DFT results

compound	symmetry	case	theory	formation energy [eV]
NbSi	P213	neutral Nb vacancy defect, Si-rich limit, 32-atom supercell	PET-OMAD-S (machine-learned potential)	2.3
RbInP	C2/m	neutral P vacancy, 36-atom cell, from the pure elements	SevenNet-0 (machine-learned potential)	1.1